Simulation summary

| formula | method | result |
|---|---|---|
| wurtzite-derived BeSiN₂ | Boltzmann equation in r²SCAN | proportion of κ_L due to wave-like phonon tunnelling at 300 K (Boltzmann equation, r2SCAN) 0.16 %; anisotropy factor κ_lat(max)/κ_lat(min) at T = 300 K from the BTE with the r2SCAN meta-GGA 1.04; lowest directional κ_L at 300 K (r2SCAN) 141 W/(m·K); average frequency-normalised phonon linewidth at 300 K (Boltzmann transport, r2SCAN) 0.16 %; directionally averaged lattice thermal conductivity κ_L at 300 K from the r2SCAN phonon BTE 144.46 W/(m·K) |
| stannite CuZn₂GaSe₄ | Boltzmann equation in r²SCAN | proportion of κ_L due to wave-like phonon tunnelling at 300 K (Boltzmann equation, r2SCAN) 1.84 %; anisotropy factor κ_lat(max)/κ_lat(min) at T = 300 K from the BTE with the r2SCAN meta-GGA 1.09; lowest directional κ_L at 300 K (r2SCAN, phonon BTE) 9.21 W/(m·K); average frequency-normalised phonon linewidth at 300 K (Boltzmann transport, r2SCAN) 1.37 %; directionally averaged lattice thermal conductivity κ_L at 300 K from the r2SCAN phonon BTE 9.47 W/(m·K) |